Computed values

Crystal & Space group & Case & Theory & Remark & Result & experimental value \\
\hline
Hf3 O8 Zr1 & No. 65 & on the lattice of ZrTi3O8 & HSE03 & - & calculated band gap 5.67 eV & - \\
Ga & No. 64 & -4.5% biaxial strain in the (001) plane & PBEsol & - & density of states within about 0.2 eV of the Fermi energy 0.259 states/eV per atom; E_strain 32.35 meV atom⁻¹; ⟨σ_∥⟩ (tension positive) -5.882 GPa & - \\
InAlN2 & P3m1 & +0.8% biaxial strain in the (0001) plane & CHGNet 0.3.0+D3(BJ) (machine-learned potential) & - & minimum optical phonon frequency ω_min at the Γ point (imaginary modes negative) 126.5 cm^-1 & - \\
Hg1 S1 Te4 & No. 59 & at 6 GPa & PET-MAD-S 1.6 (machine-learned potential) & - & average volume per atom 26.3 Å³ per atom & - \\
Ge8 S1 Se7 & No. 6 & -3% biaxial strain in the (001) plane & HSE06@PBE & doubtful: the step to a band edge, which was taken from another method's bands, may not hold here & calculated lowest direct bandgap 0.451 eV & - \\
Hf1 S4 Zr1 & - & nanosheet, -1.5% biaxial strain in its plane & PBE0@PBE & - & valence band maximum below the vacuum level 7.21 eV & - \\
Li1 S2 Sb1 & No. 47 & at 4 GPa & PBEsol & - & density of states within about 0.2 eV of the Fermi energy 0.347 states/eV per atom; average band velocity magnitude at E_F 5.415 10⁵ m/s & - \\
Hf2 Nb1 O8 Zr1 & No. 25 & -1% uniaxial strain along [100] & PET-OMAD-S (machine-learned potential) & - & E_strain 0.919 meV atom⁻¹; uniaxial stress (+ tensile, − compressive) -2.681 GPa & - \\
La1 Li1 O7 V2 & No. 119 & - & PBEsol & - & average volume per atom 11.6 Å³ per atom & - \\
C2 Ta1 Zr1 & No. 123 & - & PBE & without LO-TO splitting & highest phonon wavenumber at q = 0 (without LO–TO splitting) 631 cm^-1 & - \\
Co1 Cu1 Si4 & No. 166 & at 4 GPa & PBEsol & - & volumetric strain -2.502 % & - \\
NaCl-type CdS & - & - & PBE & - & modulus of rigidity (Hill average) 33.97 GPa; polycrystalline Young's modulus (Hill) 88.19 GPa; energy difference ΔE with respect to the wurtzite phase 140.9 meV atom⁻¹; Poisson's ratio from the Hill-averaged bulk and shear moduli 0.298; speed of sound (longitudinal, polycrystalline) 4.510 km s⁻¹ & CdS (P63mc): Poisson's ratio = 0.38; CdS (hexagonal, P63mc): shear modulus = 15 GPa (293 K, polycrystal average from single-crystal data), Young's modulus = 42 GPa (polycrystal, 293 K); CdS (hexagonal, point group 6mm, P63mc): longitudinal speed of sound = 4500 m/s (single crystal, extensional mode) \\